Computed values

With DFT (PBEsol), we obtain for a free-standing 2D crystal of InS (indium monosulfide) a calculated band gap of 1.94 eV.
Calculations on orthorhombic In4GaScP6 (#25) with DFT (PBEsol) yield a calculated band gap of 1.01 eV.
With DFT (LDA), we obtain for C2H6Cd (P21/c) a calculated band gap of 3.44 eV.
Calculations on tetragonal Al5SiTe4 (#87) (lattice parameters set to Sc5SiTe4 values) with DFT (PBEsol) yield a calculated band gap of 0.00 eV.
Calculations on hexagonal BaPdAs (#187) with PBEsol+DMFT yield a calculated band gap of 0.00 eV.
With hybrid DFT (HSE06), we obtain for monoclinic NiVO4 (#12) (remark: doubtful) a calculated band gap of 0.99 eV.
Calculations on monoclinic PtS2F2 (#12) (under an applied pressure of 3 GPa) with r²SCAN-L yield a calculated band gap of 0.00 eV.
With hybrid DFT (HSE06), we obtain for rhombohedral CaLa2SnO6 (#148) a calculated band gap of 5.76 eV.
Calculations on tetragonal In2GeTe (#122) with r²SCANh yield a calculated band gap of 0.57 eV.
With DFT (r2SCAN), we obtain for monoclinic SrLaZn2Si2 (#15) a calculated band gap of 0.00 eV.
With DFT (PBEsol), we obtain for monoclinic Ta2NbPO10 (#8) a calculated band gap of 2.17 eV.
Calculations on tetragonal Ba2Pb4HfO8 (#139) with DFT (PBEsol) yield a calculated band gap of 0.98 eV.